When the sulfur–aluminum complex (S(O)–Al(Hf)) in monoclinic HfO₂ (charge 0, spin 1/2, on the O site with 3 Hf at a mean 2.08 Å, about C1 symmetry, nucleus: Hf with 7 O at 2.08 to 2.24 Å and 1 S at 3.02 Å, 3.02 Å from the atom with the most spin) is calculated with DD-PBE0 on HSE06 geometries (remark: this charge is never the stable one), the Voronoi atomic spin population ρ is -0.008 electrons.

We ran PBEsol on HSE06 geometries on a germanium substitutional on hafnium in zircon-type HfSiO₄ (charge +1, spin 1/2, about C1 symmetry, nucleus: Ge with 6 O at 1.89 to 2.01 Å, part of the defect, 2.91 Å from the atom with the most spin) and found that its Voronoi atomic spin population ρ is -0.001 electrons.

We ran HSE06 hybrid DFT on a zinc substitutional on hafnium in ordered Hf₀.₅Zr₀.₅O₂ (Pc) (polar orthorhombic phase, Hf and Zr in alternate (001) planes, charge -1, spin 1/2, about C1 symmetry, nucleus: Hf with 7 O at 2.02 to 2.26 Å, 2.26 Å from the atom with the most spin) (remark: this charge is never the stable one) and found that its Voronoi atomic spin population ρ is -0.011 electrons, its N_p↑ − N_p↓ in the atom's PAW sphere is -0.001 electrons and its integrated d spin density inside the atomic PAW sphere is -0.011 electrons.

When F on C's site next to Ga on Si's site in 4H-SiC (P63mc) (4H polytype, charge +1, spin 1/2, on the hexagonal site of Si and the quasi-cubic site of C, about C1 symmetry, nucleus: Si with 4 C at 1.88 to 1.89 Å, 2.91 Å from the atom with the most spin) is calculated with r2SCAN on HSE06 geometries (remark: this charge is never the stable one), the Voronoi atomic spin population ρ is 0.021 electrons.

When a tellurium substitutional on oxygen in monoclinic ZrO₂ (charge +1, spin 1/2, on the O site with 3 Zr at a mean 2.09 Å, about C1 symmetry, nucleus: Zr with 6 O at 2.04 to 2.31 Å and 1 Te at 2.71 Å, 2.71 Å from the atom with the most spin) is calculated with HSE06 hybrid DFT (remark: this charge is never the stable one), the Voronoi atomic spin population ρ is 0.126 electrons, the site-projected net spin of s character (PAW sphere) is 0.017 electrons, the N_p↑ − N_p↓ in the atom's PAW sphere is 0.007 electrons, the integrated d spin density inside the atomic PAW sphere is 0.061 electrons and the f-orbital spin population in the atom's PAW sphere is 0.001 electrons.

We ran PBEsol on HSE06 geometries on vanadium at an interstitial site paired with a substitutional gold impurity in Si (charge +2, spin 1, about C2v symmetry, nucleus: Si with 4 Si at 2.35 to 2.36 Å, 4.8 Å from the atom with the most spin, mean of 2 alike) and found that its Voronoi atomic spin population ρ is 0.006 electrons.

We ran r2SCAN on HSE06 geometries on W on Ti's site in tetragonal SrTiO3 (I4/mcm) (charge +1, spin 1/2, about C1 symmetry, nucleus: W with 6 O at 1.88 to 1.97 Å, part of the defect and with the most spin) (remark: some of the distortion may be the host's own) and found that its Voronoi atomic spin population ρ is 0.299 electrons.

We ran HSE06 hybrid DFT on S on As's site next to a vacancy of Ga in zinc-blende GaAs (F-43m) (charge -1, spin 1/2, about Cs symmetry, nucleus: Ga with 4 As at 2.46 to 2.50 Å, 2.47 Å from the atom with the most spin, mean of 2 alike) and found that its Voronoi atomic spin population ρ is 0.035 electrons, its site-projected net spin of s character (PAW sphere) is 0.002 electrons, its N_p↑ − N_p↓ in the atom's PAW sphere is 0.022 electrons and its integrated d spin density inside the atomic PAW sphere is 0.006 electrons.

When the vacancy–yttrium complex (v(O)–Y(La)) in A-La₂O₃ (charge +1, spin 1/2, on the O site with 6 La at a mean 2.73 Å, about Cs symmetry, nucleus: La with 7 O at 2.35 to 2.75 Å, 3.82 Å from the atom with the most spin) is calculated with r2SCAN on HSE06 geometries, the Voronoi atomic spin population ρ is 0.001 electrons.

When the gallium–arsenic complex (Ga(Si)–As(Si)) in α-quartz SiO₂ (charge +1, spin 1/2, about C1 symmetry, nucleus: Ga with 4 O at 1.75 to 1.94 Å, part of the defect, 1.94 Å from the atom with the most spin) is calculated with r2SCAN on HSE06 geometries (remark: HSE06, which gave the structure, may spread the hole too far), the Voronoi atomic spin population ρ is -0.009 electrons.

When Co on Si's site in zinc-blende SiGe (F-43m) (an ordered alloy, charge -2, spin 3/2, about Td symmetry, nucleus: Co with 4 Ge at 2.36 Å, part of the defect and with the most spin) is calculated with HSE06 hybrid DFT, the Voronoi atomic spin population ρ is 2.461 electrons, the site-projected net spin of s character (PAW sphere) is 0.017 electrons, the N_p↑ − N_p↓ in the atom's PAW sphere is 0.091 electrons and the integrated d spin density inside the atomic PAW sphere is 2.196 electrons.

When the vacancy–gallium complex (v(N)–Ga(Al)) in AlN (charge +2, spin 1/2, about Cs symmetry, nucleus: Al with 4 N at 1.87 to 1.92 Å, 6.35 Å from the atom with the most spin, mean of 2 alike) is calculated with DD-PBE0 on HSE06 geometries, the Voronoi atomic spin population ρ is 0.003 electrons.

We ran r2SCAN on HSE06 geometries on a niobium substitutional on gallium in GaP (charge +1, spin 1/2, about D2d symmetry, nucleus: P with 4 Ga at 2.35 to 2.37 Å, 5.94 Å from the atom with the most spin, mean of 4 alike) and found that its Voronoi atomic spin population ρ is -0.002 electrons.

We ran HSE06 hybrid DFT on Tc on Si's site in β-Si3N4 (P63/m) (charge +1, spin 1, about Cs symmetry, nucleus: Si with 4 N at 1.72 to 1.73 Å, 3.0 Å from the atom with the most spin, mean of 2 alike) and found that its Voronoi atomic spin population ρ is 0.011 electrons, its site-projected net spin of s character (PAW sphere) is 0.002 electrons, its N_p↑ − N_p↓ in the atom's PAW sphere is 0.005 electrons and its integrated d spin density inside the atomic PAW sphere is 0.003 electrons.

When the tin–vacancy pair (v(C)–Sn(C)) in C (Fd-3m) (charge +1, spin 1/2, about C2h symmetry, nucleus: C with 4 C at 1.51 to 1.55 Å, 1.51 Å from the atom with the most spin, mean of 2 alike) is calculated with r2SCAN on HSE06 geometries, the Voronoi atomic spin population ρ is -0.001 electrons.

When a sodium substitutional on indium in InP (charge -1, spin 1/2, about C3v symmetry, nucleus: P with 3 In at 2.50 to 2.51 Å and 1 Na at 2.66 Å, 4.55 Å from the atom with the most spin, mean of 3 alike) is calculated with DD-PBE0 on HSE06 geometries, the Voronoi atomic spin population ρ is 0.022 electrons.